Q: What does r2SCAN+U give for monoclinic CoB2S4O16 [P2_1/c, no. 14]?
A: The zz component of the Co electric-field-gradient tensor in its principal axis system is 8.30 ×10²¹ V/m², the Co quadrupolar asymmetry parameter ηQ is 0.60, the Co quadrupolar coupling constant CQ (absolute value) is 84.3 MHz, the highest NQR transition frequency for Co is 17.4 MHz, the zz component of the B electric-field-gradient tensor in its principal axis system is 0.48 ×10²¹ V/m² and the B quadrupolar asymmetry parameter ηQ is 0.57.

Q: What does r2SCAN give for hexagonal Nb4C2SbS [P-6m2, no. 187]?
A: The zz component of the S electric-field-gradient tensor in its principal axis system is 2.57 ×10²¹ V/m², the S quadrupolar asymmetry parameter ηQ is 0.00, the S quadrupolar coupling constant CQ (absolute value) is 4.31 MHz and the highest NQR transition frequency for S is 2.15 MHz.

Task: estimate the r2SCAN result for tetragonal Sr2IrAgN [P4/mmm, no. 123].
Answer: zz component of the N electric-field-gradient tensor in its principal axis system -4.13 ×10²¹ V/m², N quadrupolar asymmetry parameter ηQ 0.00, N quadrupolar coupling constant CQ (absolute value) 2.04 MHz and highest NQR transition frequency for N 1.53 MHz

Q: What does r2SCAN+rVV10 give for Na2PaCl6 [P42/mnm]?
A: The zz component of the Na electric-field-gradient tensor in its principal axis system is 0.098 ×10²¹ V/m², the Na quadrupolar asymmetry parameter ηQ is 0.25, the Na quadrupolar coupling constant CQ (absolute value) is 0.246 MHz and the highest NQR transition frequency for Na is 0.124 MHz.

Task: estimate the r2SCAN result for MoCoGe [Pnma].
Answer: zz component of the Mo electric-field-gradient tensor in its principal axis system 4.47 ×10²¹ V/m², Mo quadrupolar asymmetry parameter ηQ 0.79, Mo quadrupolar coupling constant CQ (absolute value) 2.38 MHz, highest NQR transition frequency for Mo 0.650 MHz, zz component of the Co electric-field-gradient tensor in its principal axis system 1.50 ×10²¹ V/m² and Co quadrupolar asymmetry parameter ηQ 0.29

Q: What does r2SCAN give for orthorhombic FeCoAl2 [Pmma, no. 51]?
A: The zz component of the Fe electric-field-gradient tensor in its principal axis system is 1.52 ×10²¹ V/m², the Fe quadrupolar asymmetry parameter ηQ is 1, the zz component of the Co electric-field-gradient tensor in its principal axis system is -0.44 ×10²¹ V/m², the Co quadrupolar asymmetry parameter ηQ is 0.10, the Co quadrupolar coupling constant CQ (absolute value) is 4.45 MHz and the highest NQR transition frequency for Co is 0.953 MHz.

Q: What does r2SCAN+U give for Yb2CuGe4O12 [P-1]?
A: The zz component of the Cu electric-field-gradient tensor in its principal axis system is -15.3 ×10²¹ V/m², the Cu quadrupolar asymmetry parameter ηQ is 0.02, the Cu quadrupolar coupling constant CQ (absolute value) is 81.3 MHz and the highest NQR transition frequency for Cu is 40.7 MHz.

Q: What does r2SCAN give for Sc2Sn3 [Fdd2]?
A: The zz component of the Sc electric-field-gradient tensor in its principal axis system is -0.97 ×10²¹ V/m², the Sc quadrupolar asymmetry parameter ηQ is 0.83, the Sc quadrupolar coupling constant CQ (absolute value) is 5.17 MHz and the highest NQR transition frequency for Sc is 1.03 MHz.

Task: estimate the r2SCAN+rVV10 result for orthorhombic La4Bi2PS [Imma, no. 74].
Answer: zz component of the P electric-field-gradient tensor in its principal axis system 0.69 ×10²¹ V/m², P quadrupolar asymmetry parameter ηQ 0.20, zz component of the S electric-field-gradient tensor in its principal axis system 1.14 ×10²¹ V/m², S quadrupolar asymmetry parameter ηQ 0.14, S quadrupolar coupling constant CQ (absolute value) 1.90 MHz and highest NQR transition frequency for S 0.955 MHz

Task: estimate the r2SCAN result for tetragonal Rh2CrGa [P4/mmm, no. 123].
Answer: zz component of the Ga electric-field-gradient tensor in its principal axis system 2.66 ×10²¹ V/m², Ga quadrupolar asymmetry parameter ηQ 0.00, Ga quadrupolar coupling constant CQ (absolute value) 11.0 MHz and highest NQR transition frequency for Ga 5.50 MHz

Q: What does r2SCAN+U+rVV10 give for tetragonal AgMnI4 [I-4, no. 82]?
A: The zz component of the Ag electric-field-gradient tensor in its principal axis system is 0.31 ×10²¹ V/m², the Ag quadrupolar asymmetry parameter ηQ is 0.00, the zz component of the Mn electric-field-gradient tensor in its principal axis system is 1.07 ×10²¹ V/m², the Mn quadrupolar asymmetry parameter ηQ is 0.00, the Mn quadrupolar coupling constant CQ (absolute value) is 8.56 MHz and the highest NQR transition frequency for Mn is 2.57 MHz.

Q: What does r2SCAN+rVV10 give for monoclinic Co2AuTa4Se12 [C2/m, no. 12]?
A: The zz component of the Co electric-field-gradient tensor in its principal axis system is -5.51 ×10²¹ V/m², the Co quadrupolar asymmetry parameter ηQ is 0.44, the Co quadrupolar coupling constant CQ (absolute value) is 55.9 MHz and the highest NQR transition frequency for Co is 11.7 MHz.

Task: estimate the r2SCAN result for tetragonal Sr2MgGa2 [P4/mbm, no. 127].
Answer: zz component of the Sr electric-field-gradient tensor in its principal axis system 4.53 ×10²¹ V/m², Sr quadrupolar asymmetry parameter ηQ 0.03, Sr quadrupolar coupling constant CQ (absolute value) 33.4 MHz, highest NQR transition frequency for Sr 5.57 MHz, zz component of the Mg electric-field-gradient tensor in its principal axis system 1.16 ×10²¹ V/m² and Mg quadrupolar asymmetry parameter ηQ 0.00

Task: estimate the r2SCAN result for orthorhombic Ti2O (dititanium oxide) [Cmcm, no. 63].
Answer: zz component of the O electric-field-gradient tensor in its principal axis system -0.76 ×10²¹ V/m², O quadrupolar asymmetry parameter ηQ 0.82, O quadrupolar coupling constant CQ (absolute value) 0.470 MHz and highest NQR transition frequency for O 0.128 MHz

Q: What does r2SCAN give for hexagonal YZrPd4Al2 [P-6m2, no. 187]?
A: The zz component of the Al electric-field-gradient tensor in its principal axis system is 3.43 ×10²¹ V/m², the Al quadrupolar asymmetry parameter ηQ is 0.00, the Al quadrupolar coupling constant CQ (absolute value) is 12.1 MHz and the highest NQR transition frequency for Al is 3.64 MHz.

Task: estimate the r2SCAN result for tetragonal ScPt5Zn4 [P4/mmm, no. 123].
Answer: zz component of the Sc electric-field-gradient tensor in its principal axis system -3.45 ×10²¹ V/m², Sc quadrupolar asymmetry parameter ηQ 0.00, Sc quadrupolar coupling constant CQ (absolute value) 18.4 MHz and highest NQR transition frequency for Sc 3.93 MHz